Cr₂Ti₃Ge₃ (space group P6₃/mcm) / DFT (r2SCAN) / volume per atom: 15 Å^3/atom
HgTl₂S₄ (space group I4̄2m) / DFT (r2SCAN) / volume per atom: 27 Å^3/atom
Ga₄Ni₈HfMg₃ (space group Pmmm) / DFT (r2SCAN) / volume per atom: 13 Å^3/atom
Mo₂Ti₂C₃ (space group C2/m) / DFT (r2SCAN) / volume per atom: 11 Å^3/atom